[r2SCAN-D4//PBE0-D3(BJ)] gas-phase reaction WO2Cl2 + SiH4 → WO2HCl + SiH3Cl (remark: not checked against measurements): enthalpy of activation, ΔH‡, at T = 298 K for a single step, with separated reactants as the zero of enthalpy = 102.3 kJ/mol
[ωB97M-V//ωB97X-D3(BJ)] gas-phase protolysis Ir(EtCp)(chd) + N2H4 → Ir(NH2NH)(chd) + EtCpH, EtCpH: 1-ethylcyclopentadiene, chd: 1,3-cyclohexadiene (remark: this method missed its lab check on activation energies; the saddle lies below the separated products): 298 K activation enthalpy for the singlet channel measured from the separated-reactant asymptote = 162.8 kJ/mol
[CCSD(T)//PBE0-D3(BJ)] gas-phase reaction Al(CH3CH(CH2)CH3)2Cp → Al(CH3CH(CH2)CH3)(CH3)Cp + CH3CHCH2 (remark: the same calculation in ωB97M-V missed its lab check on main-group barriers; a bond opens before this saddle, over an unknown barrier): activation enthalpy ΔH‡ at 298 K, one step = 181.6 kJ/mol
[PW6B95-D3(BJ)//ωB97X-D3(BJ)] protonolysis reaction TiF4(g) + HCl(g) → TiClF3(g) + HF(g) (remark: the same calculation in ωB97M-V missed its lab check on activation energies): 298 K activation enthalpy for the singlet channel measured from the separated-reactant asymptote = 50.7 kJ/mol